Simulation summary

| Compound | Space group | System | Functional | Result |
|---|---|---|---|---|
| (112)-oriented AlMn3 surface | I4/mmm, #139 | sites: 1 | RPA, on RPBE's structures | adsorption energy ΔE_ads of N at the random-phase approximation (RPA) level -0.20 eV |
| Th5La4Pb4O20 | Cmcm, #63 | - | DFT-r2SCAN | theoretical density 6.67 g/cm^3; cohesive energy (E_coh) 6.69 eV/atom |